First-principles data

GGA-PBEsol gives ZnCdHg4S2Se4 (space group No. 8) (under biaxial strain of +1.5% in the (100) plane) an elastic strain energy of 2.615 meV per atom and a mean in-plane normal stress in the tension-positive convention of 1.114 GPa. vdW-DF-C09 predicts that Ti2NbNi3Cu3Al3 (space group Imm2) (at 5 GPa) has a DOS near EF (about ±0.4 eV) of 0.371 states/eV per atom. r2SCAN+D3(BJ) gives ordered Mo0.5W0.5S1.25Te0.75 (space group No. 156) (remark: doubtful: the gap is so narrow that the bands may be crossed or inverted) a calculated lowest direct band-gap energy E_dir of 0.662 eV. PBEsol+DMFT predicts that Mn4CdGaC2 (space group No. 187) has a long-time d-shell moment in the paramagnet (maximum over sites) of 1.997 Bohr magnetons and a maximum instantaneous local moment of a d shell of 2.648 Bohr magnetons. GGA-PBEsol predicts that HfZr2PtAu2Al3 (space group No. 38) (under biaxial strain of -4.5% in the (001) plane) has a reflectance at 589 nm of 52.07 %, a real refractive index (589 nm) of 3.346, an imaginary part of the refractive index at 589 nm of 3.006, a real refractive index (193 nm) of 1.726 and an imaginary part of the refractive index at 193 nm of 2.179. LDA gives WRuCoAl (space group No. 47) a ΔEf of -0.17 eV per atom. r²SCAN gives FeCo6Ge (space group No. 187) a lowest optical-branch frequency at the BZ center (negative for an imaginary mode) of -703.2 1/cm. MACE-MPA-0 (machine-learned potential) predicts that ordered Sn0.5Ge0.5S0.25Se0.75 (space group No. 139) (external pressure of 1 GPa) has an atomic volume of 24.2 Å³/atom. GGA-PBEsol predicts that SrN6 (space group No. 11) (uniaxially strained by +1% along [100]) has an atomic volume of 14.1 Å³/atom. SCAN gives Zr2Ta2NbNi (space group C2/m) a calculated electronic band gap of 0.00 eV. LDA predicts that NbMo2Si3C6 (space group No. 156) (remark: doubtful: it includes the strain energy of another functional's geometry) has a ΔEf of 0.20 eV per atom. GGA-PBEsol predicts that MoPtGa (space group No. 65) has a calculated electronic band gap of 0.00 eV.